Simulation summary

orthorhombic SrMg$_2$O$_3$ (Immm) by PBEsol → compression modulus 120 GPa
tetragonal ZrVP (I4/mmm) by PBEsol → compression modulus 187 GPa